Simulation summary

| Compound | Space group | Functional | Remark | net magnetization [μB per atom] |
|---|---|---|---|---|
| HgNi<sub>3</sub>O<sub>8</sub>Sb | R-3m | HSEsol | the magnetic order is undecided | 0.1 |
| manganese germanide (Mn<sub>2</sub>Ge) | Fm-3m | DFT-r2SCAN | - | 0.0 |
| gallium titanium oxide (Ga<sub>2</sub>TiO<sub>2</sub>) | P2/c | DFT-r2SCAN | the magnetic order is undecided | 0.0 |
| LaPtPO | I4/mmm | r2SCAN+rVV10 | - | 0.0 |
| vanadium manganese carbide (V<sub>14</sub>Mn<sub>11</sub>C<sub>10</sub>) | I4/m | DFT-r2SCAN | - | 0.6 |
| LiTiO2 | Pmc21 | DFT-r2SCAN | - | 0.1 |
| calcium iron silicide (CaFe<sub>2</sub>Si<sub>2</sub>) | I4/mmm | DFT-r2SCAN | - | 0.0 |
| rubidium ruthenium oxide (Rb<sub>2</sub>RuO<sub>4</sub>) | P2<sub>1</sub>/c | DFT-r2SCAN | - | 0.0 |
| lanthanum vanadium sulfide (LaVS<sub>4</sub>) | P-1 | r2SCAN+rVV10 | - | 0.0 |
| Ag4Se | I4/m | r2SCAN+rVV10 | - | 0.0 |
| cadmium indium tin arsenide (CdIn<sub>2</sub>SnAs<sub>4</sub>) | I-42m | r2SCAN+rVV10 | - | 0.0 |
| BiFe2SbO6 | R3 | r2SCAN+U | - | 0.0 |
| CoCuMgNiSe<sub>4</sub> | P2<sub>1</sub>/m | r2SCAN+rVV10 | - | 0.0 |
| magnesium titanium nitride (Mg<sub>3</sub>TiN<sub>3</sub>) | P6<sub>3</sub>/mmc | DFT-r2SCAN | the magnetic order is undecided | 0.1 |
| lithium nitride (Li<sub>5</sub>N) | R-3m | DFT-r2SCAN | - | 0.0 |
| GeSSe<sub>3</sub> | Pbcm | r2SCAN+rVV10 | - | 0.0 |